Task: estimate the PET-OMat-S+D3(BJ) (machine-learned potential) result for Cu₂CaGeTe₄ (space group I-42m) ((100) plane strained biaxially by -2.4%, remaining dimensions unchanged) (remark: without LO-TO splitting).
Answer: ω_max(Γ) 248 cm^-1

Task: estimate the r2SCAN result for BeZnS₂ (beryllium zinc sulfide) (space group P3m1) (under uniaxial strain of -1% in the [1-100] direction).
Answer: a-axis length 3.596 Å, cell length c 6.001 Å, density 3.400 g/cm³, mean nearest-neighbor separation 2.163 Å, minimum distance from S to its nearest neighbors 2.099 Å and distance from sulfur to the furthest atom in its first coordination sphere 2.313 Å

Task: estimate the r2SCAN result for the Ca-Ag-Au-Ga compound Ca₂Ag₃Au₃Ga₄ (space group Imm2).
Answer: volume 19 Å^3/atom

Q: What does DD-r2SCANH give for Sr2SiO4 (space group P21/m)?
A: The theoretical Eg (direct) is 8.178 eV.

Task: estimate the r2SCAN+D3(BJ) result for PSeCl (space group P3m1).
Answer: heat of formation -0.2 eV atom⁻¹

Task: estimate the HSE06 result for the Mg-Y-Lu compound Mg₂Y₃Lu (space group P4/mmm).
Answer: lowest Γ-point phonon frequency excluding acoustic modes (imaginary reported as negative) 48.00 cm^-1

Task: estimate the r2SCAN result for FeO (iron oxide) (space group P4₂/mmc) (using the CuO cell parameters).
Answer: magnetic moment per atom 2.0 μ_B/atom

Q: What does PBEsol give for ordered Ba₀.₂₅Sr₀.₇₅HN (space group Imm2)?
A: The theoretical bandgap energy is 1.1 eV.